Simulation summary

With RPBE on rescaled r2SCAN geometries, we obtain for an Ar interstitial in WC (P-6m2) (other low-energy position, Ar in place of a host C pushed off-site, Ar neighbors W ×6 and C ×8, Ar offset 0.17 Å from the nearest regular C lattice site) (remark: not checked against measurements; the small cell strains the interstitial, raising its energy) an energy relative to the most stable r2SCAN site (Ar with 6 W and 9 C neighbors, host C displaced off the lattice sites) excluding zero-point energy of 0.17 eV.

With DFT (r2SCAN), we obtain for a Cl interstitial in Mo3Si (Pm-3n) (another low-energy site, Cl with 1 Si and 3 Mo neighbors, 1.39 Å from the nearest ideal Si lattice position) (remark: not checked against measurements) an E − E_ref (no ZPE, ref. = most stable site in r2SCAN, with Cl adjacent to 1 Si + 3 Mo) of 0.06 eV.

With r2SCAN+rVV10 on rescaled r2SCAN geometries, we obtain for interstitial C in TaB2 (P6/mmm) (another low site, C next to 2 B, 1.03 Å from the nearest ideal B site) (remark: not checked against measurements; the real crystal is probably full of vacancies, unlike this ideal one) a ΔE vs. r2SCAN ground-state site (C coordinated by 2 B, off-site host B), excl. ZPE of 0.18 eV.

With PBEsol on rescaled r2SCAN geometries, we obtain for a Cl interstitial in NbC (Fm-3m) (other low-energy position, Cl in place of a host C pushed off-site, Cl neighbors Nb ×6 and C ×7, Cl offset 0.12 Å from the nearest regular C lattice site) (remark: not checked against measurements; the small cell strains the interstitial, raising its energy) an energy relative to the most stable r2SCAN site (Cl with 6 Nb and 6 C neighbors, host C displaced off the lattice sites) excluding zero-point energy of 0.50 eV.